[GGA-PBEsol] ordered Sc0.6In0.4N (R-3m, #166), neutral Sc vacancy defect (site 2 of 2), 30-atom cell, from the pure elements: E_form = 9.41 eV
[PET-MAD-S 1.6 (machine-learned potential)] 1T-PtSSe, neutral native S interstitial, 27-atom cell, from the pure elements (remark: doubtful: it includes the strain energy of another functional's geometry): E_form = 3.35 eV
[GGA-PBEsol] YSc2N3 (P4/mmm), neutral N vacancy (next to 4 Sc and 2 Y), 48-atom cell, from the pure elements: E_form = 3.15 eV
[GGA-PBE] YSc3Al2N6 (P3m1, #156), neutral Sc vacancy defect (site 2 of 3), 48-atom cell, from the pure elements (remark: doubtful): E_form = 9.04 eV